Computed values

platinum palladium silicide PtPdSi2 [Pmc21], (010) facet, thickness t = 12.0 Å by r²SCAN => density of states within about 0.2 eV of the Fermi level 0.458 states/eV per atom
titanium digermanide, (010)-cut slab, roughly 11 Å in thickness, outermost Ge sites occupied by Si by r²SCAN => calculated band gap 0.00 eV
Ni4TiGeO8 [F-43m], N substituting for O (next to 1 Ge), 3.12% N by r²SCAN+rVV10 (remark: not the ground state; doubtful) => calculated widest gap near the Fermi level 1.240 eV
palladium(111) surface [Fm-3m], thickness t = 4.5 Å by GGA-PBE => mean distance to the nearest neighbour 2.787 Å, distance between the film's outermost nuclei 2.283 Å, shortest distance between two atoms 2.787 Å